Simulation summary

Within SOGGA, orthorhombic Cd$_{3}$Hg$_{3}$Se$_{2}$Te$_{4}$ (#25) is found to have a calculated energy gap of 0.00 eV.
The (110) surface of tetragonal Nb$_{2}$RuTa$_{2}$ (#139) (9.0 Å film) was studied in vdW-DF3-opt1, where its calculated energy gap equals 0.00 eV.
Measurements on O2Zr (phase not stated) find a band gap of 5.8 eV (gate oxide). monoclinic O$_{2}$Zr (#12) was studied in PBEsol, where its calculated energy gap equals 4.06 eV.
The (100) surface of Ir7Rh3 (C2/m) (13.5 Å film) was studied in HSE06, where its calculated energy gap equals 0.00 eV.
An ultrathin sheet of rhombohedral HfS$_{6}$SnTi (#146) (2 layers) was studied in N12-SX (remark: doubtful: the cells may differ in a second way, such as a distortion that only some of them made, so their differences needn't come from the stated change), where its calculated energy gap equals 1.39 eV.
Within HSE12, the (10$\bar{1}$1) surface of rhombohedral AlP$_{3}$ (#166) (10.2 Å film) is found to have a calculated energy gap of 1.36 eV.
The (110) surface of orthorhombic MoV$_{3}$ (#63) (9.8 Å film) was studied in rev-vdW-DF2, where its calculated energy gap equals 0.00 eV.
The (010) surface of monoclinic NiPdSn$_{4}$ (#14) (3.5 Å film) was studied in HSE03, where its calculated energy gap equals 0.00 eV.
orthorhombic AlAu$_{3}$ (#69) was studied in r2SCAN, where its calculated energy gap equals 0.00 eV.
Within r2SCAN, the (100) surface of BaAgSn (P4/nmm) (12.2 Å film) is found to have a calculated energy gap of 0.00 eV.
Experimentally, NSc (Fm-3m) has a band gap of 0.9 eV. zincblende NSc was studied in DD-RSH-CAM, where its calculated energy gap equals 4.07 eV.
Bi3Sb3Se4S2Te3 (P1) was studied in rev-vdW-DF2, where its calculated energy gap equals 0.48 eV.